Simulation summary

- intermetallic SrZnIn (C2/m): DFT-r2SCAN N(EF) 0.51 per eV per atom
- intermetallic MgIr₂Ga₃ (Cmmm): DFT-r2SCAN N(EF) 0.26 per eV per atom
- Zr2Pt3Ga5 (Cmc21): DFT-r2SCAN N(EF) 0.38 per eV per atom
- Ni₅Si (nickel silicide) (Amm2): DFT-r2SCAN N(EF) 1.01 per eV per atom
- intermetallic Ti₂Pt₃Cu₄ (C2/m): DFT-r2SCAN N(EF) 0.40 per eV per atom
- intermetallic Ti₄Mn₃Ga (P4/mmm): DFT-r2SCAN N(EF) 0.49 per eV per atom
- intermetallic YAg₄ (I4/m): DFT-r2SCAN N(EF) 0.36 per eV per atom
- AsCSb₂Zr₄ (P-3m1): DFT-r2SCAN N(EF) 0.49 per eV per atom